Calculations on the N_O defect in amorphous Ga₂O₃ (4-fold O site, pre-defect Ga–O distances 1.86/1.94/2.05/2.08 Å) with HISS (remark: a learned potential made the glass; not checked against measurements, and a related check on crystals missed; one site in one model) yield an energy of the oxygen vacancy filling reaction with half a molecule of N₂ (defect charge 0 unfilled and -1 filled, Fermi level at the conduction band minimum, negative if favoured) of -1.21 eV and an energy of the oxygen vacancy filling reaction with half a molecule of N₂ (defect charge +2 unfilled and -1 filled, Fermi level at the conduction band minimum, negative if favoured) of -2.83 eV.
With HSE06, we obtain for F_O in low-density a-InGaZnO₄ (4.75 g/cm³) (O site, original bond lengths 1.83 Å (Ga), 2.00 Å (Zn), 2.06 Å (In)) (remark: a learned potential made the glass; not checked against measurements; one site in one model) an energy of the oxygen vacancy filling reaction with half a molecule of F₂ (defect charge 0 unfilled and +1 filled, Fermi level at the conduction band minimum, negative if favoured) of -3.98 eV and an energy of the oxygen vacancy filling reaction with half a molecule of F₂ (defect charge +2 unfilled and +1 filled, Fermi level at the conduction band minimum, negative if favoured) of -4.78 eV.
With HSE06, we obtain for N on O's site in amorphous In-Ga oxide (In:Ga = 1:1) (at an O site originally bonded to Ga at 1.82 Å, In at 2.03 Å, Ga at 2.11 Å) (remark: a learned potential made the glass; not checked against measurements, and a related check on crystals missed; one site in one model; includes a lasting rearrangement of the glass) an energy of the oxygen vacancy filling reaction with half a molecule of N₂ (defect charge 0 unfilled and -1 filled, Fermi level at the conduction band minimum, negative if favoured) of 0.84 eV and an energy of the oxygen vacancy filling reaction with half a molecule of N₂ (defect charge +2 unfilled and -1 filled, Fermi level at the conduction band minimum, negative if favoured) of -0.85 eV.
With DD-PBE0, we obtain for substitutional Cl on the O site in amorphous Ga-Zn-O (Ga:Zn = 1:1) (at an O site with original bond lengths of 1.83 and 1.84 Å (Ga–O) and 1.98 Å (Zn–O)) (remark: a learned potential made the glass; not checked against measurements; one site in one model) an energy of the oxygen vacancy filling reaction with half a molecule of Cl₂ (defect charge 0 unfilled and +1 filled, Fermi level at the conduction band minimum, negative if favoured) of -0.76 eV and an energy of the oxygen vacancy filling reaction with half a molecule of Cl₂ (defect charge +2 unfilled and +1 filled, Fermi level at the conduction band minimum, negative if favoured) of -3.79 eV.
With HSE06, we obtain for F on O's site in amorphous In-Ga oxide (In:Ga = 3:1) (mean over sites) (remark: a learned potential made the glass; not checked against measurements) an energy of the oxygen vacancy filling reaction with half a molecule of F₂ (defect charge +2 unfilled and +1 filled, Fermi level at the conduction band minimum, negative if favoured) of -3.98 eV.
With DD-PBE0, we obtain for substitutional N at the O site in a-InGaZnO with In:Ga:Zn = 1:1:2 (at an O site with original bond lengths of 1.92 and 1.95 Å (Zn–O) and 2.11 Å (In–O)) (remark: a learned potential made the glass; not checked against measurements, and a related check on crystals missed; one site in one model) an energy of the oxygen vacancy filling reaction with half a molecule of N₂ (defect charge 0 unfilled and -1 filled, Fermi level at the conduction band minimum, negative if favoured) of 0.38 eV and an energy of the oxygen vacancy filling reaction with half a molecule of N₂ (defect charge +2 unfilled and -1 filled, Fermi level at the conduction band minimum, negative if favoured) of -0.67 eV.
Calculations on substitutional N at the O site in a-InGaZnO with In:Ga:Zn = 1:4:1 (at an O site with original bond lengths of 1.87 and 2.10 Å (Ga–O) and 2.18 Å (In–O)) with DD-PBE0 (remark: a learned potential made the glass; not checked against measurements, and a related check on crystals missed; one site in one model) yield an energy of the oxygen vacancy filling reaction with half a molecule of N₂ (defect charge 0 unfilled and -1 filled, Fermi level at the conduction band minimum, negative if favoured) of -0.21 eV and an energy of the oxygen vacancy filling reaction with half a molecule of N₂ (defect charge +2 unfilled and -1 filled, Fermi level at the conduction band minimum, negative if favoured) of -0.51 eV.
Calculations on substitutional N at the O site in a-InGaZnO with In:Ga:Zn = 5:1:6 (4-fold O site, pre-defect In–O distances 1.99/2.19/2.20/2.24 Å) with HISS (remark: a learned potential made the glass; not checked against measurements, and a related check on crystals missed; one site in one model) yield an energy of the oxygen vacancy filling reaction with half a molecule of N₂ (defect charge 0 unfilled and -1 filled, Fermi level at the conduction band minimum, negative if favoured) of 0.27 eV and an energy of the oxygen vacancy filling reaction with half a molecule of N₂ (defect charge +2 unfilled and -1 filled, Fermi level at the conduction band minimum, negative if favoured) of -0.33 eV.
With HSE06 (relaxed in HSE06), we obtain for substitutional N at the O site in a-InGaZnO with In:Ga:Zn = 2:1:1 (O site originally coordinated by Ga (1.87 Å) and two In (2.05 and 2.14 Å)) (remark: a learned potential made the glass; not checked against measurements, and a related check on crystals missed; one site in one model) an energy of the oxygen vacancy filling reaction with half a molecule of N₂ (defect charge 0 unfilled and -1 filled, Fermi level at the conduction band minimum, negative if favoured) of 0.67 eV and an energy of the oxygen vacancy filling reaction with half a molecule of N₂ (defect charge +2 unfilled and -1 filled, Fermi level at the conduction band minimum, negative if favoured) of -0.41 eV.
Calculations on substitutional N at the O site in a-InGaZnO with In:Ga:Zn = 1:3:2 (at an O site with original bond lengths of 1.82 and 1.88 Å (Ga–O) and 1.94 Å (Zn–O)) with r²SCAN (remark: a learned potential made the glass; not checked against measurements, and a related check on crystals missed; one site in one model) yield an energy of the oxygen vacancy filling reaction with half a molecule of N₂ (defect charge 0 unfilled and -1 filled, Fermi level at the conduction band minimum, negative if favoured) of 0.00 eV and an energy of the oxygen vacancy filling reaction with half a molecule of N₂ (defect charge +2 unfilled and -1 filled, Fermi level at the conduction band minimum, negative if favoured) of -0.66 eV.
Calculations on Cl on O's site in amorphous Ga-Zn oxide (Ga:Zn = 2:1) (at an O site originally bonded to Ga at 1.82 Å, Ga at 1.84 Å, Zn at 1.95 Å) with r²SCAN (remark: a learned potential made the glass; not checked against measurements; one site in one model; includes a lasting rearrangement of the glass) yield an energy of the oxygen vacancy filling reaction with half a molecule of Cl₂ (defect charge 0 unfilled and +1 filled, Fermi level at the conduction band minimum, negative if favoured) of -1.29 eV and an energy of the oxygen vacancy filling reaction with half a molecule of Cl₂ (defect charge +2 unfilled and +1 filled, Fermi level at the conduction band minimum, negative if favoured) of -1.98 eV.
Calculations on substitutional F at the O site in a-InGaZnO with In:Ga:Zn = 5:1:3 (O site originally coordinated by Ga (1.85 Å) and two Zn (1.94 and 1.95 Å)) with r²SCAN (remark: a learned potential made the glass; not checked against measurements; one site in one model) yield an energy of the oxygen vacancy filling reaction with half a molecule of F₂ (defect charge 0 unfilled and +1 filled, Fermi level at the conduction band minimum, negative if favoured) of -4.85 eV and an energy of the oxygen vacancy filling reaction with half a molecule of F₂ (defect charge +2 unfilled and +1 filled, Fermi level at the conduction band minimum, negative if favoured) of -4.33 eV.
With HSE06 (relaxed in HSE06), we obtain for substitutional N at the O site in a-InGaZnO with In:Ga:Zn = 2:1:3 (at an O site with original bond lengths of 1.85 and 2.10 Å (Zn–O) and 2.15 Å (In–O)) (remark: a learned potential made the glass; not checked against measurements, and a related check on crystals missed; one site in one model) an energy of the oxygen vacancy filling reaction with half a molecule of N₂ (defect charge 0 unfilled and -1 filled, Fermi level at the conduction band minimum, negative if favoured) of 1.29 eV and an energy of the oxygen vacancy filling reaction with half a molecule of N₂ (defect charge +2 unfilled and -1 filled, Fermi level at the conduction band minimum, negative if favoured) of 1.40 eV.
With HISS, we obtain for substitutional N at the O site in a-InGaZnO with In:Ga:Zn = 4:2:3 (O site, original bond lengths 1.83 Å (Ga), 2.03 Å (Zn), 2.18 Å (In)) (remark: a learned potential made the glass; not checked against measurements, and a related check on crystals missed; one site in one model) an energy of the oxygen vacancy filling reaction with half a molecule of N₂ (defect charge 0 unfilled and -1 filled, Fermi level at the conduction band minimum, negative if favoured) of -0.27 eV and an energy of the oxygen vacancy filling reaction with half a molecule of N₂ (defect charge +2 unfilled and -1 filled, Fermi level at the conduction band minimum, negative if favoured) of -0.88 eV.
Calculations on substitutional Cl at the O site in a-InGaZnO with In:Ga:Zn = 1:2:1 (O site originally coordinated by Zn (1.99 Å), two In (2.16 and 2.23 Å) and Ga (2.18 Å)) with HSE06 (relaxed in HSE06) (remark: a learned potential made the glass; not checked against measurements; one site in one model) yield an energy of the oxygen vacancy filling reaction with half a molecule of Cl₂ (defect charge 0 unfilled and +1 filled, Fermi level at the conduction band minimum, negative if favoured) of -1.52 eV and an energy of the oxygen vacancy filling reaction with half a molecule of Cl₂ (defect charge +2 unfilled and +1 filled, Fermi level at the conduction band minimum, negative if favoured) of -2.36 eV.
Calculations on substitutional F on the O site in amorphous In-Zn-O (In:Zn = 1:2) (at the oxygen position bound to zinc at 1.92, 1.99 and 2.06 Å and to indium at 2.28 Å before defect formation) with HSE06 (relaxed in HSE06) (remark: a learned potential made the glass; not checked against measurements; one site in one model; includes a lasting rearrangement of the glass) yield an energy of the oxygen vacancy filling reaction with half a molecule of F₂ (defect charge 0 unfilled and +1 filled, Fermi level at the conduction band minimum, negative if favoured) of -4.57 eV and an energy of the oxygen vacancy filling reaction with half a molecule of F₂ (defect charge +2 unfilled and +1 filled, Fermi level at the conduction band minimum, negative if favoured) of -4.25 eV.
With DD-PBE0, we obtain for Cl on O's site in amorphous In-Ga-Zn oxide (In:Ga:Zn = 2:1:2) (at an O site originally bonded to Ga at 1.80 Å, Zn at 1.96 Å, In at 2.10 Å) (remark: a learned potential made the glass; not checked against measurements; one site in one model) an energy of the oxygen vacancy filling reaction with half a molecule of Cl₂ (defect charge 0 unfilled and +1 filled, Fermi level at the conduction band minimum, negative if favoured) of -0.98 eV and an energy of the oxygen vacancy filling reaction with half a molecule of Cl₂ (defect charge +2 unfilled and +1 filled, Fermi level at the conduction band minimum, negative if favoured) of -2.19 eV.
Calculations on substitutional Cl on the O site in amorphous In-Ga-O (In:Ga = 2:1) (at an O site with original bond lengths of 1.86 and 1.94 Å (Ga–O) and 2.26 Å (In–O)) with r²SCAN (remark: a learned potential made the glass; not checked against measurements; one site in one model) yield an energy of the oxygen vacancy filling reaction with half a molecule of Cl₂ (defect charge 0 unfilled and +1 filled, Fermi level at the conduction band minimum, negative if favoured) of -3.06 eV and an energy of the oxygen vacancy filling reaction with half a molecule of Cl₂ (defect charge +2 unfilled and +1 filled, Fermi level at the conduction band minimum, negative if favoured) of -1.28 eV.
Calculations on substitutional Cl on the O site in amorphous Ga-Zn-O (Ga:Zn = 1:2) (4-fold O site, pre-defect Zn–O distances 1.90/1.92/1.95/2.04 Å) with HSE06 (remark: a learned potential made the glass; not checked against measurements; one site in one model; includes a lasting rearrangement of the glass) yield an energy of the oxygen vacancy filling reaction with half a molecule of Cl₂ (defect charge 0 unfilled and +1 filled, Fermi level at the conduction band minimum, negative if favoured) of -1.43 eV and an energy of the oxygen vacancy filling reaction with half a molecule of Cl₂ (defect charge +2 unfilled and +1 filled, Fermi level at the conduction band minimum, negative if favoured) of -2.23 eV.
With HSE06 (relaxed in HSE06), we obtain for substitutional F at the O site in a-InGaZnO with In:Ga:Zn = 3:1:1 (oxygen site, original nearest neighbors: Ga 2.00 Å, In 2.19 Å, In 2.32 Å, In 2.34 Å) (remark: a learned potential made the glass; not checked against measurements; one site in one model) an energy of the oxygen vacancy filling reaction with half a molecule of F₂ (defect charge 0 unfilled and +1 filled, Fermi level at the conduction band minimum, negative if favoured) of -5.38 eV and an energy of the oxygen vacancy filling reaction with half a molecule of F₂ (defect charge +2 unfilled and +1 filled, Fermi level at the conduction band minimum, negative if favoured) of -4.73 eV.
Calculations on substitutional Cl at the O site in a-InGaZnO with In:Ga:Zn = 3:2:1 (at an O site with original bond lengths of 1.86 and 1.95 Å (Ga–O) and 2.15 Å (In–O)) with HISS (remark: a learned potential made the glass; not checked against measurements; one site in one model; includes a lasting rearrangement of the glass) yield an energy of the oxygen vacancy filling reaction with half a molecule of Cl₂ (defect charge 0 unfilled and +1 filled, Fermi level at the conduction band minimum, negative if favoured) of -3.21 eV and an energy of the oxygen vacancy filling reaction with half a molecule of Cl₂ (defect charge +2 unfilled and +1 filled, Fermi level at the conduction band minimum, negative if favoured) of -2.94 eV.
With DD-PBE0, we obtain for substitutional Cl at the O site in a-InGaZnO with In:Ga:Zn = 1:3:6 (oxygen site, original nearest neighbors: Ga 1.83 Å, Zn 1.94 Å, Zn 1.94 Å, Zn 2.40 Å) (remark: a learned potential made the glass; not checked against measurements; one site in one model) an energy of the oxygen vacancy filling reaction with half a molecule of Cl₂ (defect charge 0 unfilled and +1 filled, Fermi level at the conduction band minimum, negative if favoured) of -0.73 eV and an energy of the oxygen vacancy filling reaction with half a molecule of Cl₂ (defect charge +2 unfilled and +1 filled, Fermi level at the conduction band minimum, negative if favoured) of -2.14 eV.
Calculations on substitutional N on the O site in amorphous In-Zn-O (In:Zn = 5:1) (at an O site with original bond lengths of 1.86 and 1.98 Å (Zn–O) and 2.04 Å (In–O)) with DD-PBE0 (remark: a learned potential made the glass; not checked against measurements, and a related check on crystals missed; one site in one model) yield an energy of the oxygen vacancy filling reaction with half a molecule of N₂ (defect charge 0 unfilled and -1 filled, Fermi level at the conduction band minimum, negative if favoured) of 2.47 eV and an energy of the oxygen vacancy filling reaction with half a molecule of N₂ (defect charge +2 unfilled and -1 filled, Fermi level at the conduction band minimum, negative if favoured) of 1.28 eV.
Calculations on substitutional Cl on the O site in amorphous In-Zn-O (In:Zn = 1:5) (4-fold O site, pre-defect Zn–O distances 1.96/1.99/2.01/2.09 Å) with DD-PBE0 (remark: a learned potential made the glass; not checked against measurements; one site in one model) yield an energy of the oxygen vacancy filling reaction with half a molecule of Cl₂ (defect charge 0 unfilled and +1 filled, Fermi level at the conduction band minimum, negative if favoured) of -1.56 eV and an energy of the oxygen vacancy filling reaction with half a molecule of Cl₂ (defect charge +2 unfilled and +1 filled, Fermi level at the conduction band minimum, negative if favoured) of -1.59 eV.
With DD-PBE0, we obtain for substitutional N at the O site in a-InGaZnO with In:Ga:Zn = 3:1:2 (4-fold O site, pre-defect In–O distances 2.08/2.16/2.20/2.28 Å) (remark: a learned potential made the glass; not checked against measurements, and a related check on crystals missed; one site in one model) an energy of the oxygen vacancy filling reaction with half a molecule of N₂ (defect charge 0 unfilled and -1 filled, Fermi level at the conduction band minimum, negative if favoured) of 0.00 eV and an energy of the oxygen vacancy filling reaction with half a molecule of N₂ (defect charge +2 unfilled and -1 filled, Fermi level at the conduction band minimum, negative if favoured) of -1.36 eV.
Calculations on substitutional N on the O site in amorphous In-Ga-O (In:Ga = 1:5) (at the position of a host O atom formerly bound to Ga (1.84 Å), Ga (1.90 Å) and Ga (1.98 Å)) with r²SCAN (remark: a learned potential made the glass; not checked against measurements, and a related check on crystals missed; one site in one model; includes a lasting rearrangement of the glass) yield an energy of the oxygen vacancy filling reaction with half a molecule of N₂ (defect charge 0 unfilled and -1 filled, Fermi level at the conduction band minimum, negative if favoured) of -0.35 eV and an energy of the oxygen vacancy filling reaction with half a molecule of N₂ (defect charge +2 unfilled and -1 filled, Fermi level at the conduction band minimum, negative if favoured) of -0.28 eV.
With DD-PBE0, we obtain for the F_O defect in amorphous In₂O₃ (4-fold O site, pre-defect In–O distances 2.12/2.15/2.17/2.47 Å) (remark: a learned potential made the glass; not checked against measurements; one site in one model) an energy of the oxygen vacancy filling reaction with half a molecule of F₂ (defect charge 0 unfilled and +1 filled, Fermi level at the conduction band minimum, negative if favoured) of -4.43 eV and an energy of the oxygen vacancy filling reaction with half a molecule of F₂ (defect charge +2 unfilled and +1 filled, Fermi level at the conduction band minimum, negative if favoured) of -4.19 eV.
Calculations on substitutional Cl at the O site in a-InGaZnO with In:Ga:Zn = 2:3:1 (O site with initial bond lengths O–Ga = 1.88 and 2.02 Å, O–Zn = 2.12 Å, O–In = 2.22 Å) with r²SCAN (remark: a learned potential made the glass; not checked against measurements; one site in one model) yield an energy of the oxygen vacancy filling reaction with half a molecule of Cl₂ (defect charge 0 unfilled and +1 filled, Fermi level at the conduction band minimum, negative if favoured) of -2.02 eV and an energy of the oxygen vacancy filling reaction with half a molecule of Cl₂ (defect charge +2 unfilled and +1 filled, Fermi level at the conduction band minimum, negative if favoured) of -1.18 eV.
Calculations on substitutional N on the O site in amorphous In-Zn-O (In:Zn = 1:1) (O site, original bond lengths Zn–O 1.96 Å, In–O 2.09 Å, In–O 2.14 Å, Zn–O 2.22 Å) with HISS (remark: a learned potential made the glass; not checked against measurements, and a related check on crystals missed; one site in one model) yield an energy of the oxygen vacancy filling reaction with half a molecule of N₂ (defect charge 0 unfilled and -1 filled, Fermi level at the conduction band minimum, negative if favoured) of 0.40 eV and an energy of the oxygen vacancy filling reaction with half a molecule of N₂ (defect charge +2 unfilled and -1 filled, Fermi level at the conduction band minimum, negative if favoured) of 0.47 eV.
With r²SCAN, we obtain for substitutional N on the O site in amorphous In-Ga-O (In:Ga = 1:2) (O site originally coordinated by Ga (1.84 Å) and two In (2.11 and 2.19 Å)) (remark: a learned potential made the glass; not checked against measurements, and a related check on crystals missed; one site in one model) an energy of the oxygen vacancy filling reaction with half a molecule of N₂ (defect charge 0 unfilled and -1 filled, Fermi level at the conduction band minimum, negative if favoured) of 0.08 eV and an energy of the oxygen vacancy filling reaction with half a molecule of N₂ (defect charge +2 unfilled and -1 filled, Fermi level at the conduction band minimum, negative if favoured) of -0.98 eV.